Task: estimate the r²SCAN result for Au2HgSnTeSe3 (Cm).
Answer: average nearest-neighbor distance at the 4-coordinate Au site 2.754 Å

Task: estimate the SCAN result for In3PSb2 (P3m1).
Answer: theoretical E_gap 0.00 eV

Q: What does DD-RSH-CAM+SOC give for RbScTe2 (R-3m) (uniaxial strain ε = +0.5% along [1-100])?
A: The theoretical E_gap is 1.69 eV.

Q: What does HSE06 give for CaHgO2 (R-3m)?
A: The theoretical minimum direct band gap is 4.265 eV.

Task: estimate the r²SCAN result for KLi2SbSe2S2 (Fmm2).
Answer: volume 25.8 Å³/atom

Task: estimate the r²SCAN+rVV10 result for Co4MnFe3 (Im-3m).
Answer: formation enthalpy -0.26 eV/atom

Q: What does HSE06 give for Fe7Pd (Im-3m)?
A: The net spin moment is 2.60 μB per atom.

Task: estimate the TM result for Ti4Ir (I4/m).
Answer: formation enthalpy -0.42 eV/atom

Q: What does r²SCAN give for velikite (Cu2HgSnS4) ((001)-plane biaxial strain: +1.5%)?
A: The lowest optical phonon frequency at Γ (imaginary shown as negative) is 44.45 cm-1.

Task: estimate the optB88-vdW result for MoPt2Se4Te2 (P-3m1) (remark: doubtful: it includes the strain energy of another functional's geometry).
Answer: formation enthalpy -0.29 eV/atom

Task: estimate the LDA result for Mg2V2O7 (C2/m) (remark: doubtful).
Answer: conduction-band effective mass 1.96 m₀

Q: What does r²SCAN+rVV10 give for TaRhNiCu (I-4m2)?
A: The volume is 13.1 Å³/atom.